Relaxed structures from a DFT study of these cases:
- C on Ga's site with added H near the interface of Al2O3 on GaN(0001)
- C on Ga's site near the interface of Al2O3 on GaN(0001)

They can include metastable forms and reference structures, such as a clean host or a free molecule. Learned potentials proposed many of the starting structures, and made any amorphous part.

A periodic cell (Al52CGa74H5N75O79, charge +4), relaxed in r2SCAN:
286
Lattice="11.4785 0 0 -0.4415 11.47 0 -0.3313 -0.3754 23.6772" pbc="T T T"
N 5.579 3.245 0.002
N 8.718 2.478 0.117
N 2.512 4.013 0.075
N 10.936 4.806 0.119
N 7.851 5.51 0.063
N 0.783 10.1 0.051
N 6.513 0.183 0.244
N 0.318 1.706 0.194
N 4.737 6.272 0.182
N 6.951 8.565 0.168
N 3.89 9.371 0.192
N 1.673 7.076 0.263
N 10.031 7.849 0.303
N 9.134 10.909 0.287
Ga 5.126 1.495 0.681
Ga 2.143 2.206 0.694
Ga 7.329 3.759 0.678
Ga 4.284 4.485 0.749
Ga 2.527 10.637 0.74
Ga 8.273 0.752 0.839
Ga 10.454 3.034 0.755
Ga 1.207 5.259 0.792
Ga 9.563 6.031 0.806
Ga 6.538 6.767 0.779
Ga 3.466 7.589 0.823
Ga 0.326 8.375 0.833
Ga 5.645 9.838 0.829
Ga 10.947 11.354 0.785
Ga 8.67 9.103 0.884
N 5.151 1.447 2.689
N 2.102 2.209 2.68
N 10.479 3.001 2.715
N 7.375 3.747 2.69
N 4.291 4.498 2.718
N 1.219 5.282 2.749
N 6.519 6.799 2.744
N 2.522 10.626 2.722
N 10.93 11.397 2.739
N 8.256 0.713 2.772
N 9.606 6.046 2.771
N 3.424 7.573 2.775
N 0.346 8.346 2.781
N 8.714 9.1 2.819
N 5.626 9.861 2.778
Ga 0.333 1.726 3.339
Ga 5.626 3.216 3.343
Ga 6.486 0.194 3.373
Ga 3.404 0.927 3.369
Ga 8.712 2.499 3.37
Ga 2.534 3.98 3.364
Ga 10.933 4.767 3.389
Ga 7.84 5.511 3.372
Ga 4.758 6.275 3.363
Ga 1.661 7.059 3.412
Ga 10.063 7.826 3.415
Ga 6.949 8.578 3.412
Ga 3.85 9.365 3.394
Ga 0.772 10.132 3.389
Ga 9.149 10.903 3.378
N 6.483 0.188 5.322
N 0.316 1.744 5.292
N 8.718 2.488 5.326
N 5.622 3.212 5.306
N 2.523 3.99 5.326
N 10.932 4.781 5.342
N 7.856 5.533 5.326
N 4.759 6.286 5.315
N 0.727 10.154 5.346
N 9.129 10.906 5.321
N 3.374 0.897 5.362
N 1.649 7.075 5.381
N 10.093 7.852 5.395
N 6.956 8.599 5.357
N 3.829 9.365 5.368
Ga 11.318 -0.017 5.913
Ga 4.3 4.5 5.933
Ga 8.242 0.708 5.961
Ga 5.142 1.438 5.967
Ga 2.068 2.21 5.976
Ga 10.477 3.006 5.976
Ga 7.383 3.756 5.962
Ga 1.211 5.278 5.993
Ga 9.614 6.062 5.986
Ga 6.526 6.806 5.96
Ga 3.438 7.554 5.966
Ga 0.375 8.398 6.024
Ga 8.732 9.121 5.976
Ga 5.614 9.88 5.965
Ga 2.462 10.585 6.015
N 11.216 0.086 7.848
N 8.223 0.7 7.913
N 5.083 1.391 7.912
N 2.061 2.177 7.937
N 10.48 3.02 7.934
N 7.392 3.757 7.907
N 4.309 4.488 7.87
N 9.655 6.111 7.935
N 6.561 6.818 7.898
N 3.469 7.526 7.908
N 8.783 9.121 7.925
N 5.617 9.881 7.911
N 1.216 5.273 7.962
N 0.566 8.572 8.101
N 2.262 10.382 8.096
H -0.025 10.886 8.181
Ga 8.713 2.474 8.549
Ga 5.612 3.201 8.517
Ga 4.812 6.255 8.508
Ga 6.991 8.613 8.533
Ga 6.468 0.204 8.585
Ga 3.331 0.89 8.633
Ga 0.296 1.756 8.625
Ga 2.576 3.962 8.552
Ga 10.899 4.79 8.606
Ga 7.87 5.549 8.574
Ga 1.771 6.993 8.632
Ga 10.098 7.877 8.641
Ga 3.927 9.266 8.589
Ga 9.104 10.919 8.575
C 1.252 9.627 8.801
N 1.04 9.812 10.128
N 5.635 3.23 10.432
N 4.808 6.295 10.417
N 6.482 0.246 10.523
N 3.394 0.903 10.544
N 8.745 2.448 10.477
N 2.615 3.946 10.496
N 7.838 5.531 10.523
N 7.014 8.661 10.453
N 3.916 9.333 10.491
N 9.216 10.877 10.505
N 0.34 1.639 10.601
N 10.89 4.752 10.565
N 1.745 6.981 10.577
N 10.093 7.765 10.554
Ga 1.246 5.175 11.036
Ga 7.393 3.72 11.055
Ga 4.391 4.538 11.089
Ga 6.529 6.857 11.095
Ga 3.533 7.555 11.129
Ga 8.78 9.106 11.126
Ga 5.673 9.912 11.112
Ga 8.26 0.687 11.197
Ga 5.14 1.516 11.198
Ga 2.128 2.198 11.209
Ga 10.461 2.954 11.169
Ga 0.362 8.162 11.236
Ga 2.609 10.583 11.159
Ga 11.298 -0.081 11.317
Ga 9.546 6.017 11.312
H 8.37 0.557 12.719
O 1.138 4.99 12.848
O 6.59 7.394 12.839
O 7.317 3.323 12.857
O 4.818 4.785 12.906
O 3.903 7.508 12.91
O 9.087 8.934 12.927
O 5.33 10.019 12.898
O -0.146 10.603 12.9
O 4.717 1.965 12.953
O 1.827 2.405 13.013
O 2.551 10.762 13.013
O 10.405 2.992 13.079
O 9.047 6.118 13.139
O 0.253 7.804 13.117
Al 8.139 7.653 13.692
Al 5.617 3.307 13.758
Al 0.534 3.558 13.811
Al 5.304 8.408 13.838
Al 8.727 2.904 13.901
Al 4.073 6.06 13.931
Al 0.881 6.35 13.949
Al 4.129 10.923 13.97
Al 10.577 9.125 14.087
Al 1.157 11.084 14.266
Al 2.919 2.345 14.441
O 8.68 1.322 14.732
O -0.246 5.206 14.835
O 2.47 6.173 14.753
Al 9.377 5.73 14.93
O 6.977 8.632 14.852
O 5.578 0.488 14.993
O 4.143 3.589 14.968
O 4.253 9.442 14.983
O 0.438 0.733 15.108
O 3.117 0.65 15.104
O 5.102 6.87 15.08
O 9.676 7.624 15.09
O 6.689 2.978 15.209
O 8.99 4.023 15.181
O 0.694 9.56 15.171
O 9.463 10.25 15.166
O 1.435 3.081 15.323
Al 10.169 0.504 15.367
Al 7.063 1.174 15.589
O 7.557 5.965 15.644
Al 7.986 9.653 15.927
Al 6.52 7.334 16.145
Al 7.469 4.237 16.276
Al 4.557 0.838 16.496
Al 2.469 6.519 16.489
Al 0.673 2.002 16.614
Al -0.103 5.136 16.646
O 7.299 11.109 16.558
Al 4.327 3.963 16.699
Al 4.098 9.184 16.675
O 10.376 1.511 16.797
O 0.756 6.643 16.794
O 2.638 8.23 16.837
Al 0.965 8.991 16.849
O 9.764 5.833 16.953
Al 9.616 7.614 17.038
O 7.979 8.288 17.075
O 6.18 1.452 17.201
O 3.821 2.351 17.233
O 5.91 4.537 17.328
O 3.197 5.201 17.407
O 5.348 8.076 17.364
O 10.743 8.926 17.415
O 0.108 3.625 17.498
O 4.001 10.775 17.474
O 8.508 3.834 17.764
Al 9.547 2.458 18.008
Al 7.16 0.366 18.078
O 1.557 1.398 18.094
O 1.537 9.825 18.442
O 8.51 1.189 18.749
Al 9.057 5.364 18.694
Al 3.252 2.297 18.906
O 9.685 7.212 18.993
Al 5.876 4.644 19.145
Al 5.068 7.688 19.07
Al 10.284 9.351 19.091
Al 1.546 -0.038 19.171
O 5.92 10.807 19.262
O -0.623 11.058 19.28
Al 0.313 3.493 19.375
O 2.142 3.668 19.391
Al 2.915 5.327 19.368
O 4.637 6.016 19.415
O 1.644 6.646 19.432
O 8.696 10.136 19.404
Al 4.108 10.665 19.372
O 10.572 2.221 19.468
O 10.691 4.964 19.48
O 3.744 8.825 19.452
O 3.391 0.604 19.61
O 4.8 3.273 19.64
Al 1.93 8.452 19.64
Al 9.876 0.529 19.688
O 7.511 5.21 19.693
Al -0.218 6.685 19.829
Al 7.117 9.692 19.875
O 6.491 8.101 19.955
O 0.089 8.523 20.083
O 1.575 -0.285 21.132
O 0.516 3.622 21.322
O 3.026 5.157 21.308
O 3.98 10.634 21.346
O 9.324 0.66 21.424
O 6.696 2.073 21.378
Al 5.206 2.952 21.486
O 2.02 8.64 21.476
O 3.411 2.294 21.578
O 8.934 3.868 21.585
O 5.788 4.766 21.558
Al 7.579 5.141 21.609
O 10.773 6.339 21.574
Al 3.157 0.464 21.65
O 8.005 6.922 21.745
O 7.228 9.767 21.654
Al 2.223 3.647 21.828
O 4.822 7.645 21.767
O 10.023 9.278 21.779
Al 0.463 9.595 21.75
Al 8.328 2.148 21.889
Al 10.589 4.535 21.882
Al 6.618 8.078 21.88
Al 4.466 5.902 21.976
Al 3.65 9.006 21.99
Al 9.613 7.543 22.141
Al 8.754 10.494 22.128
H -0.031 1.315 22.848
H 6.199 -0.218 22.897
H 1.343 6.733 22.918
N 3.074 0.518 23.661

A periodic cell (Al52CGa74H5N75O79), relaxed in r2SCAN:
286
Lattice="11.4785 0 0 -0.4415 11.47 0 -0.3313 -0.3754 23.6772" pbc="T T T"
N 7.877 5.506 0.045
N 0.806 10.097 0.042
N 8.756 2.464 0.123
N 2.532 4.018 0.089
N 10.966 4.792 0.146
N 6.56 0.184 0.229
N 0.345 1.694 0.203
N 4.758 6.272 0.171
N 6.981 8.56 0.153
N 3.917 9.372 0.187
N 1.69 7.071 0.259
N 10.059 7.839 0.298
N 9.17 10.895 0.291
Ga 5.178 1.495 0.668
Ga 2.165 2.205 0.71
Ga 7.369 3.748 0.683
Ga 2.559 10.638 0.745
Ga 10.489 3.014 0.794
Ga 4.323 4.476 0.757
Ga 1.236 5.256 0.824
Ga 9.588 6.015 0.823
Ga 6.567 6.758 0.777
Ga 3.489 7.58 0.821
Ga 0.353 8.37 0.846
Ga 5.687 9.839 0.818
Ga 10.98 11.343 0.812
Ga 8.319 0.738 0.867
Ga 8.701 9.091 0.901
N 5.214 1.46 2.653
N 2.112 2.222 2.68
N 10.521 2.977 2.749
N 7.417 3.743 2.683
N 4.316 4.5 2.719
N 6.541 6.797 2.736
N 5.675 9.868 2.75
N 2.562 10.64 2.706
N 8.315 0.698 2.797
N 1.236 5.288 2.769
N 9.63 6.033 2.778
N 3.439 7.568 2.757
N 0.367 8.352 2.783
N 8.746 9.101 2.829
N 10.972 11.38 2.757
Ga 3.456 0.967 3.323
Ga 5.657 3.232 3.337
Ga 6.525 0.196 3.371
Ga 0.367 1.692 3.394
Ga 8.74 2.494 3.39
Ga 2.556 3.993 3.374
Ga 10.954 4.757 3.412
Ga 7.853 5.513 3.374
Ga 4.77 6.285 3.363
Ga 1.675 7.071 3.425
Ga 10.084 7.82 3.428
Ga 6.97 8.578 3.41
Ga 3.896 9.365 3.352
Ga 0.825 10.129 3.418
Ga 9.206 10.891 3.434
N 6.539 0.194 5.32
N 3.457 1 5.256
N 8.754 2.476 5.347
N 5.664 3.255 5.293
N 2.534 4.011 5.336
N 7.864 5.535 5.327
N 4.758 6.303 5.316
N 6.981 8.591 5.348
N 3.911 9.351 5.279
N 0.355 1.656 5.374
N 10.95 4.745 5.369
N 1.645 7.089 5.392
N 10.1 7.83 5.394
N 0.848 10.13 5.363
N 9.225 10.88 5.398
Ga 5.211 1.474 5.95
Ga 4.321 4.513 5.931
Ga 2.644 10.678 5.941
Ga 8.307 0.684 5.979
Ga 2.12 2.212 5.974
Ga 10.525 2.949 6.006
Ga 7.422 3.752 5.966
Ga 1.224 5.294 6.01
Ga 9.626 6.034 5.986
Ga 6.53 6.804 5.959
Ga 3.439 7.596 5.951
Ga 8.742 9.089 6.001
Ga 5.651 9.88 5.966
Ga 0.363 8.409 6.067
Ga -0.473 11.327 6.074
N 2.905 10.78 7.762
N 8.317 0.665 7.932
N 5.251 1.539 7.886
N 2.09 2.218 7.934
N 7.444 3.76 7.919
N 4.3 4.532 7.876
N 9.619 6.023 7.937
N 6.519 6.806 7.905
N 3.403 7.613 7.899
N 8.724 9.062 7.946
N 5.7 9.883 7.906
N 10.553 2.888 7.969
N 1.191 5.349 7.983
N 0.254 8.57 8.123
N -0.46 11.096 8.131
H 1.441 10.273 8.374
Ga 3.489 0.982 8.53
Ga 5.652 3.285 8.518
Ga 2.547 4.016 8.534
Ga 4.732 6.323 8.491
Ga 6.955 8.6 8.538
Ga 3.9 9.41 8.496
Ga 6.503 0.218 8.55
Ga 8.744 2.446 8.56
Ga 10.905 4.729 8.593
Ga 7.838 5.541 8.572
Ga 1.652 7.174 8.612
Ga 10.004 7.794 8.632
Ga 9.139 10.827 8.622
Ga 0.391 1.566 8.651
C 0.463 9.973 8.733
N 0.59 9.992 10.293
N 4.726 6.334 10.414
N 3.789 9.382 10.442
N 6.42 0.267 10.51
N 3.354 0.942 10.492
N 8.706 2.45 10.498
N 5.59 3.264 10.452
N 2.561 3.99 10.491
N 7.767 5.534 10.534
N 6.914 8.666 10.47
N 0.303 1.608 10.623
N 10.842 4.737 10.567
N 1.647 7.056 10.577
N 9.977 7.734 10.57
N 9.108 10.876 10.558
Ga 1.19 5.228 11.002
Ga 2.434 10.614 11.042
Ga 10.448 2.918 11.147
Ga 7.356 3.719 11.056
Ga 4.335 4.572 11.072
Ga 6.454 6.868 11.083
Ga 3.446 7.612 11.092
Ga 8.684 9.098 11.129
Ga 5.555 9.941 11.066
Ga 8.202 0.678 11.202
Ga 5.075 1.533 11.177
Ga 2.082 2.216 11.155
Ga 0.244 8.228 11.219
Ga 10.875 11.252 11.234
Ga 9.485 5.998 11.296
H 8.218 0.626 12.734
O 1.101 5.014 12.833
O 6.526 7.38 12.849
O 7.288 3.357 12.878
O 4.76 4.808 12.91
O 3.839 7.527 12.892
O 9.014 8.933 12.942
O 5.259 10.024 12.878
O 4.655 2.002 12.974
O 1.817 2.432 12.984
O -0.258 10.611 12.985
O 2.475 10.805 12.961
O 10.391 2.997 13.083
O 0.182 7.825 13.131
O 8.993 6.112 13.15
Al 8.081 7.641 13.677
Al 5.593 3.341 13.753
Al 0.536 3.554 13.779
Al 5.243 8.421 13.809
Al 8.72 2.907 13.884
Al 4.007 6.087 13.916
Al 0.824 6.366 13.925
Al 4.056 10.936 13.942
Al 10.531 9.148 14.055
Al 1.094 11.083 14.208
Al 2.948 2.348 14.372
O 8.665 1.334 14.745
O -0.287 5.226 14.835
O 2.406 6.202 14.76
Al 9.339 5.735 14.922
O 6.931 8.63 14.857
O 5.559 0.468 14.976
O 4.129 3.607 14.98
O 4.184 9.447 14.968
O 0.423 0.748 15.096
O 3.115 0.663 15.088
O 5.043 6.881 15.075
O 9.647 7.621 15.104
O 6.651 2.977 15.222
O 8.965 4.021 15.182
O 0.692 9.594 15.19
O 9.437 10.24 15.188
Al 10.153 0.493 15.345
O 1.429 3.083 15.305
Al 7.037 1.169 15.574
O 7.507 5.95 15.639
Al 7.957 9.637 15.927
Al 6.478 7.325 16.126
Al 7.456 4.221 16.286
Al 4.535 0.832 16.478
Al 2.411 6.494 16.508
O 7.271 11.095 16.55
Al 0.669 1.965 16.579
Al -0.166 5.078 16.639
Al 4.333 3.959 16.707
Al 4.055 9.166 16.66
O 10.369 1.438 16.807
O 2.577 8.218 16.844
O 9.715 5.828 16.948
O 0.735 6.513 16.915
Al 0.965 9.098 16.865
Al 9.613 7.616 17.028
O 7.963 8.274 17.074
O 6.164 1.435 17.194
O 3.825 2.349 17.249
O 5.916 4.521 17.359
O 3.223 5.211 17.406
O 5.32 8.072 17.352
O 10.757 8.92 17.423
O 0.016 3.55 17.474
O 3.983 10.763 17.457
O 8.515 3.812 17.764
Al 9.596 2.458 17.992
Al 7.168 0.37 18.069
O 1.535 1.371 18.067
O 1.551 9.855 18.457
O 8.523 1.192 18.732
Al 9.061 5.356 18.689
Al 3.306 2.316 18.94
O 9.697 7.225 18.99
Al 5.072 7.688 19.067
Al 10.277 9.319 19.11
Al 1.541 -0.019 19.188
Al 5.893 4.64 19.187
O 2.142 3.67 19.334
O 5.918 10.809 19.251
O -0.622 11.032 19.308
Al 0.32 3.484 19.371
O 10.722 4.97 19.41
Al 2.933 5.32 19.37
O 4.652 6.017 19.411
O 3.747 8.826 19.425
O 8.688 10.129 19.357
Al 4.102 10.666 19.36
O 10.587 2.204 19.483
O 1.682 6.645 19.461
O 3.397 0.612 19.597
Al 1.943 8.453 19.643
Al 9.873 0.516 19.68
O 4.81 3.271 19.659
O 7.538 5.205 19.699
Al -0.193 6.671 19.806
O 6.501 8.104 19.938
Al 7.119 9.696 19.869
O 0.114 8.505 20.07
O 1.587 -0.274 21.134
O 6.744 2.099 21.347
O 0.544 3.642 21.307
O 3.055 5.135 21.299
O 3.984 10.632 21.325
O 9.332 0.639 21.413
O 5.812 4.779 21.53
O 10.783 6.314 21.549
O 2.041 8.658 21.468
O 3.413 2.295 21.561
Al 5.246 2.948 21.554
O 8.977 3.864 21.586
Al 7.611 5.135 21.649
O 7.252 9.765 21.639
Al 3.169 0.467 21.679
O 8.03 6.925 21.724
O 4.836 7.648 21.743
O 10.037 9.267 21.746
Al 0.483 9.602 21.769
Al 8.357 2.141 21.91
Al 2.241 3.649 21.876
Al 10.619 4.522 21.942
Al 6.641 8.075 21.892
Al 4.484 5.901 21.986
Al 3.668 9.011 22.008
Al 9.638 7.529 22.148
Al 8.775 10.485 22.148
H 6.275 -0.216 22.886
H -0.015 1.297 22.859
H 1.349 6.719 22.916
N 3.102 0.523 23.655
N 5.274 2.879 23.651

A periodic cell (Al52CGa74H5N75O79), relaxed in r2SCAN:
286
Lattice="11.4785 0 0 -0.4415 11.47 0 -0.3313 -0.3754 23.6772" pbc="T T T"
N 7.856 5.513 0.048
N 0.787 10.104 0.04
N 8.728 2.474 0.106
N 2.515 4.022 0.093
N 10.947 4.808 0.134
N 6.519 0.184 0.241
N 0.326 1.708 0.196
N 4.737 6.28 0.182
N 6.951 8.569 0.159
N 3.892 9.377 0.201
N 1.675 7.081 0.27
N 10.041 7.849 0.291
N 9.143 10.904 0.284
Ga 5.142 1.498 0.689
Ga 2.152 2.208 0.713
Ga 7.343 3.755 0.683
Ga 8.282 0.749 0.844
Ga 10.459 3.03 0.769
Ga 4.304 4.481 0.765
Ga 1.216 5.262 0.82
Ga 9.567 6.027 0.817
Ga 6.547 6.764 0.784
Ga 3.471 7.589 0.843
Ga 0.332 8.378 0.847
Ga 5.654 9.84 0.844
Ga 2.533 10.641 0.759
Ga 10.955 11.355 0.799
Ga 8.676 9.095 0.888
N 5.153 1.456 2.683
N 2.103 2.22 2.682
N 10.475 3.007 2.714
N 7.375 3.751 2.685
N 4.292 4.507 2.727
N 6.516 6.804 2.744
N 2.516 10.637 2.727
N 10.929 11.402 2.739
N 8.255 0.719 2.767
N 1.215 5.293 2.764
N 9.599 6.05 2.771
N 3.419 7.583 2.785
N 0.34 8.359 2.785
N 8.707 9.101 2.811
N 5.622 9.869 2.782
Ga 0.33 1.736 3.343
Ga 5.622 3.228 3.348
Ga 6.482 0.204 3.378
Ga 3.403 0.941 3.376
Ga 8.706 2.505 3.376
Ga 2.533 3.996 3.374
Ga 10.924 4.777 3.398
Ga 7.829 5.519 3.376
Ga 4.75 6.288 3.372
Ga 1.651 7.075 3.429
Ga 10.055 7.835 3.422
Ga 6.939 8.586 3.417
Ga 3.841 9.38 3.409
Ga 0.765 10.145 3.421
Ga 9.142 10.908 3.381
N 6.473 0.196 5.324
N 0.318 1.762 5.275
N 8.712 2.492 5.33
N 5.618 3.223 5.313
N 2.521 4.006 5.334
N 10.924 4.791 5.347
N 7.845 5.539 5.332
N 4.749 6.297 5.325
N 9.109 10.904 5.304
N 3.372 0.913 5.357
N 1.636 7.089 5.392
N 10.079 7.857 5.391
N 6.94 8.605 5.361
N 3.817 9.38 5.376
N 0.718 10.165 5.367
Ga 4.299 4.505 5.938
Ga 11.293 0.005 5.965
Ga 8.242 0.706 5.973
Ga 5.139 1.444 5.972
Ga 2.062 2.216 5.973
Ga 10.478 3.003 5.986
Ga 7.384 3.755 5.966
Ga 1.204 5.287 6.001
Ga 9.609 6.067 5.987
Ga 6.521 6.811 5.963
Ga 3.427 7.568 5.975
Ga 8.724 9.13 5.976
Ga 5.605 9.888 5.977
Ga 0.355 8.411 6.065
Ga 2.45 10.608 6.056
N 11.082 0.21 7.789
N 8.158 0.717 7.921
N 5.06 1.406 7.921
N 2.05 2.198 7.933
N 10.458 3.081 7.938
N 7.377 3.766 7.918
N 4.304 4.495 7.881
N 9.64 6.133 7.939
N 6.551 6.825 7.905
N 3.467 7.528 7.916
N 8.759 9.132 7.923
N 5.599 9.883 7.926
N 1.214 5.289 7.973
N 0.546 8.505 8.118
N 2.338 10.409 8.105
H 0.271 10.56 8.383
Ga 8.711 2.472 8.53
Ga 5.599 3.202 8.517
Ga 2.558 3.971 8.539
Ga 4.799 6.267 8.502
Ga 6.979 8.629 8.524
Ga 9.116 10.953 8.537
Ga 6.434 0.21 8.591
Ga 3.298 0.868 8.608
Ga 0.261 1.739 8.575
Ga 10.893 4.819 8.6
Ga 7.864 5.558 8.562
Ga 1.742 7.042 8.622
Ga 10.112 7.909 8.614
Ga 3.874 9.293 8.581
C 1.015 9.843 8.718
N 0.915 9.918 10.288
N 5.627 3.227 10.45
N 4.803 6.295 10.421
N 6.466 0.25 10.548
N 3.386 0.895 10.547
N 8.74 2.447 10.476
N 2.609 3.949 10.497
N 7.833 5.528 10.525
N 7.004 8.659 10.457
N 3.903 9.326 10.506
N 9.213 10.877 10.488
N 0.337 1.625 10.574
N 10.886 4.746 10.575
N 1.741 6.983 10.592
N 10.097 7.766 10.55
Ga 7.395 3.711 11.042
Ga 1.24 5.18 11.023
Ga 10.476 2.915 11.134
Ga 4.38 4.54 11.077
Ga 6.526 6.858 11.076
Ga 3.523 7.551 11.123
Ga 8.783 9.115 11.089
Ga 5.658 9.91 11.1
Ga -0.463 11.218 11.104
Ga 8.289 0.666 11.176
Ga 5.112 1.516 11.205
Ga 2.1 2.187 11.16
Ga 0.381 8.202 11.22
Ga 2.576 10.56 11.151
Ga 9.551 6.022 11.282
H 8.338 0.588 12.708
O 6.581 7.372 12.839
O 7.314 3.34 12.868
O 4.806 4.798 12.907
O 1.151 4.975 12.853
O 3.885 7.491 12.922
O 9.074 8.936 12.911
O 5.334 9.986 12.906
O -0.154 10.585 12.901
O 4.668 2.017 12.989
O 1.836 2.389 12.993
O 2.57 10.781 13.03
O 10.415 2.988 13.074
O 9.037 6.116 13.134
O 0.243 7.801 13.13
Al 8.138 7.653 13.661
Al 5.624 3.345 13.755
Al 0.559 3.519 13.78
Al 5.298 8.372 13.824
Al 8.748 2.9 13.872
Al 4.04 6.045 13.946
Al 0.86 6.337 13.932
Al 10.588 9.154 14.018
Al 4.14 10.876 13.97
Al 1.135 11.096 14.202
Al 2.985 2.347 14.374
O 8.673 1.332 14.737
O -0.27 5.22 14.834
O 2.435 6.188 14.778
Al 9.36 5.728 14.912
O 6.975 8.612 14.851
O 5.575 0.466 14.979
O 4.143 3.639 14.98
O 4.248 9.408 14.994
O 3.118 0.688 15.135
O 0.429 0.752 15.057
O 5.094 6.849 15.082
O 9.668 7.617 15.09
O 6.662 2.976 15.227
O 8.984 4.012 15.173
O 0.713 9.609 15.179
O 9.465 10.239 15.152
Al 10.166 0.492 15.326
O 1.449 3.083 15.31
Al 7.053 1.169 15.577
O 7.54 5.939 15.648
Al 7.993 9.634 15.913
Al 6.517 7.318 16.135
Al 7.475 4.217 16.288
Al 4.537 0.832 16.481
Al 2.42 6.491 16.521
O 7.296 11.087 16.54
Al 0.688 1.956 16.567
Al -0.154 5.067 16.635
Al 4.349 3.968 16.713
Al 4.076 9.154 16.683
O 10.391 1.425 16.794
O 2.585 8.219 16.843
O 9.732 5.822 16.949
O 0.746 6.498 16.923
Al 0.98 9.114 16.858
Al 9.638 7.608 17.015
O 7.991 8.276 17.07
O 6.177 1.423 17.192
O 3.845 2.358 17.253
O 5.932 4.522 17.364
O 3.235 5.212 17.419
O 5.342 8.057 17.361
O 10.773 8.92 17.412
O 0.012 3.539 17.475
O 3.993 10.76 17.46
O 8.531 3.806 17.763
Al 9.623 2.456 17.979
Al 7.185 0.358 18.062
O 1.551 1.367 18.057
O 1.558 9.859 18.455
O 8.539 1.19 18.715
Al 9.065 5.353 18.686
Al 3.304 2.316 18.935
O 9.707 7.229 18.984
Al 5.074 7.683 19.074
Al 10.278 9.315 19.099
Al 1.543 -0.018 19.185
Al 5.894 4.641 19.19
O 5.925 10.809 19.249
O 2.138 3.669 19.334
O -0.621 11.031 19.295
Al 0.32 3.486 19.376
O 10.723 4.969 19.417
Al 2.936 5.316 19.378
O 4.653 6.016 19.422
O 3.75 8.827 19.417
O 8.688 10.126 19.358
Al 4.107 10.669 19.363
O 10.598 2.198 19.481
O 1.686 6.647 19.466
O 3.402 0.614 19.601
Al 1.945 8.456 19.643
Al 9.877 0.515 19.676
O 4.799 3.281 19.663
O 7.539 5.208 19.698
Al -0.189 6.674 19.804
O 6.498 8.103 19.948
Al 7.12 9.693 19.871
O 0.115 8.511 20.067
O 1.581 -0.271 21.13
O 6.725 2.103 21.338
O 0.536 3.646 21.31
O 3.048 5.134 21.305
O 3.98 10.631 21.331
O 9.321 0.645 21.404
O 5.802 4.783 21.539
O 10.775 6.325 21.545
O 2.037 8.663 21.468
O 3.402 2.296 21.567
Al 5.229 2.952 21.555
O 8.965 3.87 21.581
O 7.242 9.769 21.641
Al 3.162 0.468 21.68
Al 7.6 5.143 21.651
O 8.017 6.932 21.73
O 4.821 7.652 21.75
O 10.029 9.275 21.742
Al 0.474 9.605 21.765
Al 8.34 2.147 21.897
Al 2.231 3.65 21.882
Al 10.608 4.533 21.931
Al 6.625 8.081 21.898
Al 4.472 5.905 21.996
Al 3.657 9.015 22.024
Al 9.628 7.537 22.142
Al 8.765 10.492 22.142
H 6.211 -0.225 22.896
H -0.021 1.314 22.851
H 1.345 6.733 22.926
N 3.08 0.521 23.658
N 5.25 2.878 23.66
